First-principles data

## orthorhombic BaCu2Bi4 [No. 65]
vdW-DF results
DOS near EF (about ±0.2 eV): 0.483 states/eV per atom